Relaxed structures from a DFT study of interstitial V at the perfect screw dislocation in Si (Fd-3m)

They can include metastable forms and reference structures, such as a clean host or a free molecule. Learned potentials proposed many of the starting structures, and made any amorphous part.

The defect in the dipole's cell (Si576V, charge +1, net moment 4 μB), relaxed in r2SCAN:
577
Lattice="20.3435 -18.8596 1.9249 19.8426 18.8596 -1.9245 0 0 15.3992" pbc="T T T"
Si 28.894 9.82 -0.964
Si 13.291 8.962 -0.656
Si 26.66 9.083 -0.744
Si 24.426 5.975 -0.576
Si 13.283 6.606 -0.61
Si 24.415 13.011 -0.576
Si 17.764 5.879 -0.463
Si 19.981 6.689 -0.466
Si 19.976 9.045 -0.492
Si 15.51 9.772 -0.532
Si 22.198 9.849 -0.545
Si 15.509 12.13 -0.485
Si 22.192 12.206 -0.482
Si 17.727 12.936 -0.426
Si 17.787 3.526 -0.341
Si 17.71 15.291 -0.292
Si 19.918 16.108 -0.282
Si 39.058 0.39 0.022
Si 19.851 18.459 -0.036
Si 5.597 0.443 0.082
Si 28.748 0.543 0.227
Si 13.499 -2.813 0.342
Si 5.487 2.787 0.361
Si 34.526 3.474 0.39
Si 26.508 -2.526 0.454
Si 32.306 2.655 0.507
Si 11.316 -3.701 0.633
Si 7.72 3.506 0.613
Si 11.307 -6.02 0.709
Si 7.716 5.88 0.714
Si 30.023 6.681 0.836
Si 30.026 9.037 0.913
Si 29.128 -8.981 1.005
Si 9.056 -6.682 1.038
Si 29.118 -6.583 1.016
Si 9.942 8.991 1.01
Si 9.935 6.633 1.067
Si 27.758 3.704 1.211
Si 27.771 6.02 1.15
Si 12.172 9.752 1.231
Si 25.549 9.854 1.232
Si 31.361 -5.896 1.27
Si 25.546 12.218 1.299
Si 31.276 -3.531 1.411
Si 6.763 -2.663 1.377
Si 12.203 2.674 1.351
Si 25.528 2.925 1.438
Si 14.412 5.842 1.357
Si 16.633 6.647 1.44
Si 23.32 6.724 1.38
Si 16.63 9.003 1.406
Si 23.318 9.078 1.365
Si 18.85 9.809 1.437
Si 14.395 12.913 1.434
Si 4.546 -3.485 1.503
Si 14.424 3.484 1.488
Si 21.101 5.918 1.466
Si 18.843 12.164 1.491
Si 21.059 12.971 1.47
Si 33.531 -2.794 1.613
Si 10.281 -0.55 1.597
Si 18.907 2.745 1.617
Si 21.116 3.564 1.577
Si 21.031 15.324 1.614
Si 25.405 0.613 1.696
Si 33.459 -0.447 1.845
Si 23.288 -0.333 1.827
Si 16.769 -0.428 1.934
Si 2.197 0.418 1.911
Si 12.401 0.35 1.873
Si 18.971 0.395 1.869
Si 35.692 0.363 1.932
Si 6.675 -0.339 2.029
Si 21.152 -3.541 2.129
Si 23.311 -2.694 2.071
Si 19.158 -16.117 2.185
Si 21.37 -15.302 2.205
Si 16.819 -2.78 2.158
Si 21.35 -12.946 2.332
Si 19.074 -6.703 2.322
Si 21.287 -5.89 2.326
Si 14.611 -3.588 2.275
Si 35.654 2.708 2.269
Si 4.361 3.572 2.287
Si 16.882 -12.219 2.37
Si 23.57 -12.143 2.411
Si 16.871 -9.862 2.417
Si 23.573 -9.784 2.44
Si 19.092 -9.058 2.373
Si 14.63 -5.942 2.408
Si 14.659 -13.023 2.459
Si 25.817 -6.62 2.536
Si 10.151 -2.774 2.502
Si 31.167 3.487 2.546
Si 12.417 -9.086 2.615
Si 25.798 -8.982 2.59
Si 12.416 -6.739 2.622
Si 28.838 0.552 2.744
Si 8.813 2.866 2.66
Si 31.158 5.852 2.686
Si 26.616 -2.504 2.883
Si 8.709 0.56 2.932
Si 28.896 9.832 2.894
Si 7.936 -5.865 3.031
Si 28.054 -5.909 3.018
Si 28.922 2.859 3.039
Si 11.066 5.838 3.065
Si 26.668 6.724 3.139
Si 26.666 9.08 3.136
Si 32.526 -6.756 3.174
Si 7.945 -3.496 3.152
Si 11.063 3.474 3.187
Si 13.289 6.626 3.246
Si 13.288 8.987 3.201
Si 24.436 5.966 3.309
Si 15.511 9.78 3.32
Si 22.192 9.844 3.309
Si 24.409 13.002 3.265
Si 26.715 -0.217 3.447
Si 24.439 3.617 3.399
Si 17.755 5.874 3.386
Si 19.974 6.684 3.386
Si 19.971 9.04 3.359
Si 15.51 12.136 3.367
Si 22.187 12.201 3.368
Si 17.725 12.944 3.428
Si 34.735 -3.589 3.488
Si 30.391 -2.805 3.507
Si 3.395 -2.716 3.486
Si 15.559 2.7 3.468
Si 22.234 2.793 3.522
Si 17.774 3.518 3.508
Si 36.942 -2.779 3.571
Si 17.702 15.3 3.565
Si 19.91 16.112 3.575
Si 3.24 -0.376 3.825
Si 20.085 -0.391 3.821
Si 36.877 -0.426 3.8
Si 15.596 0.358 3.812
Si 22.27 0.443 3.76
Si 39.084 0.39 3.844
Si 19.833 18.462 3.839
Si 28.273 -3.699 3.937
Si 24.586 -3.501 3.917
Si 13.373 -0.46 3.921
Si 5.405 0.436 3.901
Si 32.492 0.361 3.894
Si 22.495 -16.092 4.103
Si 18.031 -15.341 4.142
Si 17.929 -3.567 4.105
Si 20.132 -2.743 4.06
Si 17.968 -5.921 4.241
Si 13.484 -2.803 4.194
Si 30.372 -0.538 4.198
Si 5.472 2.793 4.213
Si 18.009 -12.984 4.274
Si 24.688 -12.936 4.338
Si 20.23 -12.177 4.265
Si 20.222 -9.818 4.3
Si 22.447 -9.014 4.344
Si 15.751 -6.725 4.321
Si 22.432 -6.653 4.279
Si 34.525 3.494 4.255
Si 13.544 -12.238 4.43
Si 15.758 -9.081 4.358
Si 24.658 -5.842 4.372
Si 11.253 -3.526 4.449
Si 32.303 2.688 4.393
Si 26.912 -12.164 4.518
Si 13.541 -9.885 4.494
Si 26.926 -9.813 4.536
Si 11.265 -5.899 4.547
Si 7.658 3.678 4.502
Si 7.676 5.995 4.585
Si 30.027 6.651 4.678
Si 30.022 9.015 4.757
Si 29.186 -9.176 4.855
Si 29.223 -6.862 4.861
Si 9.051 -6.665 4.898
Si 9.939 6.615 4.942
Si 9.966 8.956 4.91
Si 27.811 5.882 5.011
Si 31.447 -6.057 5.112
Si 27.844 3.501 5.087
Si 12.184 9.744 5.121
Si 25.532 9.876 5.08
Si 6.769 -2.695 5.197
Si 12.209 2.647 5.232
Si 14.41 5.83 5.208
Si 23.311 6.722 5.24
Si 23.312 9.078 5.221
Si 25.53 12.229 5.153
Si 31.61 -3.734 5.259
Si 4.549 -3.501 5.341
Si 25.61 2.788 5.283
Si 14.428 3.468 5.343
Si 21.094 5.917 5.317
Si 16.63 6.643 5.293
Si 16.629 9.002 5.258
Si 18.85 9.811 5.287
Si 18.846 12.168 5.341
Si 14.411 12.905 5.304
Si 21.064 12.978 5.32
Si 21.109 3.561 5.43
Si 33.732 -2.807 5.472
V 26.292 -2.109 5.46
Si 8.685 0.53 5.453
Si 18.898 2.745 5.463
Si 21.039 15.333 5.464
Si 25.664 0.431 5.559
Si 6.567 -0.372 5.735
Si 16.768 -0.432 5.736
Si 23.436 -0.357 5.686
Si 33.679 -0.443 5.722
Si 18.955 0.393 5.696
Si 2.196 0.418 5.811
Si 35.841 0.373 5.787
Si 23.576 -2.705 5.927
Si 12.292 0.321 5.867
Si 19.167 -16.12 6.028
Si 21.379 -15.311 6.049
Si 21.327 -3.537 5.975
Si 16.811 -2.782 6.004
Si 14.603 -3.594 6.122
Si 35.684 2.712 6.112
Si 4.358 3.574 6.143
Si 21.355 -12.956 6.179
Si 16.888 -12.207 6.223
Si 19.105 -9.046 6.225
Si 19.092 -6.689 6.174
Si 14.628 -5.948 6.25
Si 21.318 -5.888 6.181
Si 14.666 -13.009 6.321
Si 23.575 -12.156 6.258
Si 16.882 -9.85 6.268
Si 23.569 -9.8 6.285
Si 12.409 -9.089 6.438
Si 25.798 -9.025 6.425
Si 12.406 -6.732 6.424
Si 25.807 -6.66 6.357
Si 28.271 -3.752 6.425
Si 8.821 2.749 6.371
Si 31.136 3.482 6.432
Si 10.155 -2.884 6.495
Si 31.141 5.852 6.548
Si 28.077 -6.057 6.703
Si 30.386 -0.608 6.709
Si 28.892 9.813 6.735
Si 10.26 -0.581 6.776
Si 7.916 -5.861 6.89
Si 11.051 5.82 6.931
Si 26.659 6.719 6.936
Si 7.91 -3.496 7.031
Si 11.031 3.459 7.024
Si 26.658 9.07 6.954
Si 32.543 -6.764 7.084
Si 30.394 -2.919 7.056
Si 28.929 2.75 7.051
Si 24.449 5.907 7.129
Si 13.286 6.596 7.1
Si 13.299 8.949 7.06
Si 24.411 13.014 7.126
Si 24.466 3.537 7.23
Si 17.76 5.882 7.239
Si 19.977 6.691 7.237
Si 19.972 9.047 7.211
Si 15.514 9.768 7.178
Si 22.192 9.855 7.16
Si 15.518 12.124 7.23
Si 22.187 12.212 7.223
Si 3.413 -2.716 7.33
Si 15.573 2.708 7.326
Si 17.731 12.937 7.283
Si 34.782 -3.602 7.393
Si 22.241 2.762 7.353
Si 17.782 3.528 7.361
Si 17.723 15.291 7.435
Si 19.925 16.112 7.433
Si 36.968 -2.778 7.46
Si 20.067 -0.404 7.641
Si 26.705 -0.391 7.608
Si 32.413 0.319 7.598
Si 15.722 0.367 7.65
Si 22.271 0.408 7.582
Si 13.558 -0.451 7.737
Si 3.37 -0.373 7.685
Si 36.882 -0.427 7.703
Si 39.068 0.394 7.72
Si 19.853 18.463 7.668
Si 5.594 0.443 7.783
Si 17.96 -3.565 7.927
Si 20.186 -2.753 7.879
Si 22.489 -16.089 7.964
Si 18.049 -15.33 7.987
Si 24.685 -3.522 7.963
Si 13.487 -2.81 8.041
Si 28.804 0.529 7.98
Si 18.019 -12.978 8.122
Si 20.237 -12.174 8.111
Si 20.229 -9.819 8.149
Si 22.445 -6.661 8.131
Si 17.966 -5.919 8.088
Si 26.922 -2.763 8.105
Si 5.485 2.788 8.062
Si 34.532 3.474 8.093
Si 24.69 -12.931 8.198
Si 15.755 -9.08 8.207
Si 22.451 -9.018 8.193
Si 15.746 -6.723 8.17
Si 24.674 -5.873 8.226
Si 32.314 2.649 8.216
Si 13.53 -12.228 8.284
Si 13.526 -9.863 8.342
Si 11.307 -3.704 8.333
Si 7.716 3.508 8.315
Si 26.906 -12.136 8.416
Si 26.915 -9.786 8.414
Si 11.304 -6.022 8.409
Si 7.712 5.883 8.42
Si 30.018 6.668 8.536
Si 30.022 9.028 8.612
Si 29.166 -9.105 8.7
Si 29.193 -6.76 8.687
Si 9.053 -6.688 8.737
Si 27.766 5.998 8.849
Si 9.93 6.632 8.796
Si 9.937 8.991 8.753
Si 27.758 3.675 8.913
Si 12.171 9.746 8.942
Si 25.548 9.85 8.926
Si 31.395 -5.937 8.961
Si 25.545 12.214 8.996
Si 31.419 -3.563 9.094
Si 6.757 -2.661 9.078
Si 12.2 2.676 9.063
Si 14.412 5.841 9.067
Si 16.632 6.647 9.145
Si 23.326 6.702 9.063
Si 16.63 9.003 9.116
Si 23.322 9.063 9.054
Si 18.848 9.812 9.141
Si 14.389 12.909 9.145
Si 4.54 -3.483 9.205
Si 25.58 2.76 9.16
Si 14.421 3.484 9.192
Si 21.104 5.906 9.158
Si 18.841 12.167 9.2
Si 21.057 12.977 9.174
Si 33.629 -2.807 9.301
Si 10.277 -0.55 9.295
Si 18.909 2.738 9.307
Si 21.122 3.548 9.267
Si 21.032 15.329 9.328
Si 33.491 -0.46 9.545
Si 25.497 0.384 9.456
Si 16.765 -0.432 9.626
Si 23.322 -0.39 9.552
Si 2.199 0.422 9.614
Si 12.396 0.351 9.578
Si 18.969 0.387 9.56
Si 35.711 0.364 9.631
Si 6.672 -0.337 9.73
Si 21.291 -3.545 9.843
Si 16.822 -2.785 9.834
Si 23.511 -2.729 9.838
Si 19.163 -16.115 9.885
Si 21.373 -15.3 9.904
Si 21.351 -12.945 10.032
Si 19.089 -6.7 10.02
Si 21.31 -5.895 10.027
Si 14.611 -3.591 9.959
Si 35.662 2.708 9.971
Si 4.363 3.58 9.989
Si 16.886 -12.217 10.07
Si 23.569 -12.144 10.11
Si 16.877 -9.86 10.116
Si 23.569 -9.787 10.14
Si 19.1 -9.056 10.072
Si 14.629 -5.945 10.104
Si 14.662 -13.023 10.161
Si 25.797 -6.627 10.22
Si 10.144 -2.774 10.2
Si 12.414 -9.091 10.314
Si 25.789 -8.983 10.288
Si 12.414 -6.743 10.32
Si 28.075 -3.507 10.313
Si 31.157 3.482 10.253
Si 8.812 2.869 10.362
Si 31.154 5.848 10.388
Si 28.033 -5.876 10.484
Si 28.797 0.555 10.502
Si 8.708 0.562 10.631
Si 28.894 9.829 10.59
Si 7.933 -5.867 10.729
Si 28.907 2.865 10.761
Si 11.059 5.851 10.786
Si 26.663 6.718 10.831
Si 26.664 9.076 10.83
Si 32.523 -6.763 10.887
Si 7.941 -3.498 10.85
Si 11.059 3.482 10.901
Si 13.281 8.993 10.913
Si 30.266 -2.791 10.999
Si 24.439 5.935 10.981
Si 13.286 6.631 10.954
Si 15.506 9.782 11.028
Si 22.194 9.843 10.996
Si 24.412 13.001 10.962
Si 24.446 3.579 11.071
Si 17.758 5.87 11.083
Si 19.977 6.68 11.077
Si 19.975 9.036 11.054
Si 15.498 12.139 11.08
Si 22.191 12.199 11.062
Si 17.716 12.946 11.135
Si 34.718 -3.595 11.225
Si 3.396 -2.713 11.193
Si 15.56 2.696 11.164
Si 22.234 2.775 11.209
Si 17.775 3.514 11.2
Si 36.928 -2.782 11.296
Si 17.685 15.301 11.284
Si 19.899 16.113 11.287
Si 26.751 -0.347 11.357
Si 3.241 -0.372 11.528
Si 20.077 -0.4 11.506
Si 36.877 -0.428 11.508
Si 15.592 0.354 11.505
Si 22.263 0.426 11.457
Si 39.083 0.389 11.549
Si 19.831 18.463 11.545
Si 13.37 -0.464 11.618
Si 5.405 0.442 11.603
Si 32.498 0.355 11.58
Si 20.123 -2.754 11.715
Si 22.497 -16.088 11.805
Si 18.036 -15.34 11.842
Si 17.922 -3.573 11.772
Si 30.379 -0.555 11.848
Si 17.969 -5.926 11.935
Si 24.63 -3.488 11.853
Si 13.481 -2.807 11.881
Si 5.474 2.801 11.914
Si 18.01 -12.985 11.975
Si 24.69 -12.925 12.04
Si 20.23 -12.177 11.966
Si 20.222 -9.82 12.002
Si 22.444 -9.015 12.047
Si 15.752 -6.728 12.017
Si 22.437 -6.657 11.985
Si 34.522 3.489 11.954
Si 13.541 -12.242 12.13
Si 15.757 -9.084 12.055
Si 24.658 -5.846 12.089
Si 11.251 -3.527 12.142
Si 26.841 -2.655 12.075
Si 32.299 2.683 12.09
Si 26.912 -12.145 12.22
Si 13.539 -9.889 12.193
Si 26.912 -9.788 12.238
Si 11.263 -5.901 12.244
Si 7.66 3.689 12.202
Si 7.673 6.009 12.283
Si 30.022 6.657 12.376
Si 29.134 -9.028 12.529
Si 29.137 -6.66 12.509
Si 30.021 9.019 12.455
Si 9.049 -6.667 12.595
Si 9.916 6.689 12.634
Si 9.917 9.062 12.597
Si 27.804 5.897 12.711
Si 31.398 -6.022 12.79
Si 27.804 3.525 12.793
Si 12.158 9.781 12.815
Si 25.534 9.876 12.775
Si 31.381 -3.706 12.904
Si 6.774 -2.694 12.897
Si 12.215 2.641 12.93
Si 14.414 5.828 12.907
Si 23.309 6.727 12.909
Si 23.313 9.079 12.903
Si 25.533 12.229 12.85
Si 4.556 -3.501 13.041
Si 25.557 2.835 13.004
Si 14.433 3.466 13.042
Si 21.094 5.917 13.007
Si 16.635 6.64 12.99
Si 16.633 8.999 12.956
Si 18.854 9.807 12.984
Si 18.848 12.165 13.038
Si 14.374 12.921 13.002
Si 21.068 12.974 13.016
Si 33.574 -2.81 13.146
Si 21.104 3.564 13.113
Si 8.689 0.532 13.151
Si 25.624 0.505 13.243
Si 18.896 2.744 13.153
Si 21.045 15.33 13.16
Si 6.571 -0.371 13.433
Si 16.76 -0.434 13.428
Si 23.415 -0.351 13.382
Si 33.654 -0.449 13.423
Si 18.945 0.392 13.381
Si 2.196 0.419 13.513
Si 35.823 0.363 13.488
Si 23.385 -2.703 13.642
Si 12.297 0.317 13.568
Si 19.168 -16.12 13.73
Si 21.203 -3.536 13.672
Si 16.797 -2.785 13.677
Si 21.379 -15.31 13.751
Si 14.595 -3.597 13.807
Si 35.676 2.705 13.811
Si 4.36 3.579 13.844
Si 21.355 -12.954 13.881
Si 16.884 -12.211 13.923
Si 19.096 -9.052 13.925
Si 19.085 -6.697 13.875
Si 14.627 -5.95 13.945
Si 21.302 -5.887 13.88
Si 14.662 -13.013 14.021
Si 23.574 -12.15 13.961
Si 16.876 -9.855 13.968
Si 23.565 -9.793 13.991
Si 12.408 -9.088 14.136
Si 25.791 -9.009 14.137
Si 12.405 -6.732 14.121
Si 25.78 -6.646 14.07
Si 8.823 2.753 14.065
Si 31.123 3.486 14.126
Si 10.162 -2.884 14.194
Si 31.136 5.856 14.244
Si 27.946 -3.469 14.258
Si 27.986 -5.837 14.374
Si 30.352 -0.578 14.366
Si 10.263 -0.58 14.476
Si 7.919 -5.86 14.588
Si 11.048 5.836 14.601
Si 26.655 6.737 14.638
Si 7.917 -3.496 14.73
Si 30.205 -2.869 14.746
Si 28.906 2.77 14.738
Si 11.032 3.47 14.707
Si 32.495 -6.724 14.776
Si 24.415 3.636 14.91
Si 3.418 -2.717 15.027
Si 15.578 2.705 15.024
Si 34.673 -3.585 15.078
Si 22.218 2.795 15.051
Si 36.896 -2.779 15.155
Si 20.043 -0.389 15.334
Si 26.57 -0.237 15.283
Si 32.381 0.327 15.289
Si 15.728 0.364 15.35
Si 22.239 0.444 15.255
Si 13.565 -0.455 15.437
Si 3.373 -0.374 15.384
Si 36.866 -0.428 15.405
Si 17.894 -3.566 15.625
Si 24.424 -3.507 15.61
Si 20.084 -2.742 15.563
Si 22.491 -16.086 15.665
Si 18.043 -15.336 15.687
Si 18.014 -12.983 15.822
Si 20.232 -12.178 15.812
Si 22.431 -6.662 15.839
Si 17.955 -5.92 15.785
Si 24.693 -12.923 15.899
Si 20.22 -9.823 15.85
Si 15.75 -9.082 15.907
Si 22.441 -9.018 15.898
Si 15.739 -6.726 15.869
Si 24.65 -5.847 15.939
Si 13.526 -12.228 15.982
Si 13.523 -9.864 16.041
Si 26.91 -12.125 16.117
Si 26.915 -9.772 16.113
